Calculated properties

r2SCAN+rVV10 run on 1 ML H(fcc)/Ru(0001), reaction MoOCl4 → MoOCl3* + Cl*, slab cell with a surface area of 1.01 nm² (remark: the saddle may be that of another motion) finished: dTS(Mo–Cl) of the bond cleaved in the reaction = 3.41 Å, lower bound on ν_imag of the transition state = 24 cm-1, ΔZPE‡ relative to the separated reactants = -0.02 eV